## anatase (TiO2), Al_Ti–Y_Ti, q = -1, S = 1/2, approximate Cs symmetry
PBEsol on HSE06 geometries results
remark: this charge is never the stable one
N↑ − N↓ summed over all Al atoms: -0.01 electrons
N↑ − N↓ summed over all O atoms: 1.03 electrons
N↑ − N↓ summed over all Ti atoms: -0.03 electrons
N↑ − N↓ summed over all Y atoms: 0.00 electrons

## HfZrO4 in Pc, Al on Zr's site next to Ti on Hf's site, polar orthorhombic phase, Hf and Zr in alternate (001) planes, charge -2, spin 1/2, about C1 symmetry
r2SCAN on HSE06 geometries results
N↑ − N↓ summed over all Al atoms: 0.00 electrons
N↑ − N↓ summed over all Hf atoms: 0.01 electrons
N↑ − N↓ summed over all O atoms: 0.08 electrons
N↑ − N↓ summed over all Ti atoms: 0.87 electrons
N↑ − N↓ summed over all Zr atoms: 0.03 electrons

## sapphire (Al2O3), C_Al–Mg_Al, q = +1, S = 1/2, approximately C1 symmetry
HSE06 hybrid DFT results
N↑ − N↓ summed over all Al atoms: -0.01 electrons
N↑ − N↓ summed over all C atoms: 0.00 electrons
N↑ − N↓ summed over all Mg atoms: 0.00 electrons
N↑ − N↓ summed over all O atoms: 1.01 electrons

## wurtzite GaN in P63mc, Al on Ga's site next to Fe on Ga's site, charge 0, spin 5/2, about C1 symmetry
HSE06 hybrid DFT results
N↑ − N↓ summed over all Al atoms: 0.01 electrons
N↑ − N↓ summed over all Fe atoms: 4.14 electrons
N↑ − N↓ summed over all Ga atoms: 0.10 electrons
N↑ − N↓ summed over all N atoms: 0.75 electrons

## cubic Y2O3 in Ia-3, Al on Y's site next to N on O's site, charge +2, spin 1/2, on the Y site with 6 O at a mean 2.28 Å, about C1 symmetry
DD-PBE0 on HSE06 geometries results
N↑ − N↓ summed over all Al atoms: 0.00 electrons
N↑ − N↓ summed over all N atoms: 0.77 electrons
N↑ − N↓ summed over all O atoms: 0.23 electrons
N↑ − N↓ summed over all Y atoms: 0.00 electrons

## wurtzite AlN in P63mc, Ge on Al's site next to Ti on Al's site, charge +1, spin 1/2, about Cs symmetry
HSE06 hybrid DFT results
N↑ − N↓ summed over all Al atoms: 0.04 electrons
N↑ − N↓ summed over all Ge atoms: 0.01 electrons
N↑ − N↓ summed over all N atoms: 0.08 electrons
N↑ − N↓ summed over all Ti atoms: 0.87 electrons